DFT results

When Pb2Sn2Se2TeS (space group Cm) is calculated with vdW-DF2 (remark: doubtful), the electron effective mass is 0.19 m0.
We ran PBEsol on Ti2In (space group Cmcm, #63) ((001) in-plane biaxial strain of -2.25%, no out-of-plane cell relaxation) and found that its calculated E_gap is 0.00 eV.